Q: What does MS-B86bl give for MoTiGeC3 [P3m1]?
A: The E_f is 0.28 eV per atom.